Simulation summary

Within r2SCAN, a Si dangling bond (backed by three O) with added S near the interface of SiO2 on Si0.75Ge0.25(001) strained to Si (3.6 Å into the amorphous SiO2 from interface 2) (remark: one site in one model; one charge is only metastable; a lower structure may be missing; the same calculation in HSE06 missed its lab check) is found to have an ε(0/-1) − E$_{VBM}$, Si$_{0.75}$Ge$_{0.25}$ of -0.18 eV.